Compound	Space group	Functional	Remark	Formation energy referenced to the C2/m phases of HfH₂Se₂ and HfH₂S₂ [meV atom⁻¹]
Hf2H4SeS3	Cm	DFT-LDA	doubtful: it includes the strain energy of another functional's geometry	-0.327